Pd3PtGe2Si2 (Pm), +0.5% uniaxial strain along [100]
functional: DFT (PBEsol)
volume per atom: 15.3 A^3/atom

indium gallium aluminum phosphide (In3GaAl2P6) (P3m1)
functional: DFT (PBEsol)
volume per atom: 22.8 A^3/atom

TiCoIrAl intermetallic (Pmmm), +1% biaxial strain in the (010) plane
functional: SevenNet-l3i5 (machine-learned potential)
volume per atom: 13.6 A^3/atom

W3MoTeSe7 (Pm), +1.5% biaxial strain in the (001) plane
functional: PBE+D3(BJ)
volume per atom: 21.3 A^3/atom

YLuSi2O7 (C2)
functional: TPSS
volume per atom: 12.8 A^3/atom

ordered Si0.125Ge0.875 (Pmm2)
functional: r2SCAN meta-GGA
volume per atom: 22.4 A^3/atom

vanadium oxide (V5O12) (C2)
functional: DFT (PBE)
volume per atom: 14.5 A^3/atom

MnFe2Ni3 intermetallic (P4/mmm)
functional: PET-OMat-S (machine-learned potential)
volume per atom: 11.3 A^3/atom

Cd5S4Te (R3m), -0.75% uniaxial strain along [0001]
functional: DFT (PBEsol)
volume per atom: 26.4 A^3/atom

Hg6S5Te (P3m1)
functional: DFT (PBE)
volume per atom: 28.6 A^3/atom

ordered Ta0.25Nb0.75S2 (P2/m), -0.75% biaxial strain in the (001) plane
functional: MACE-MPA-0 (machine-learned potential)
remark: doubtful: it relaxed to a cell whose proportions differ from the given one's by over 8%
volume per atom: 20.3 A^3/atom

ordered Sn0.5Ge0.5 (R-3m)
functional: DFT (PBEsol)
volume per atom: 28.8 A^3/atom